Calculated properties

## La2MnN3 [Immm]
r²SCAN results
lanthanum phonon band centre: 135 cm^-1
manganese phonon band centre: 235 cm^-1
nitrogen phonon band centre: 383 cm^-1